DFT (PBEsol) predicts that the point defect Tl_Al in TiNi2Al [P63/mmc] (1 in 8) has a substitutional energy of 2.0 eV.